First-principles data

| Compound | Method | d_min(C–Mo), adsorbate C to surface Mo [Å] | Intra-adsorbate C–C bond length [Å] |
|---|---|---|---|
| C2/Mo(321) | rev-vdW-DF2 | 2.07 | 1.38 |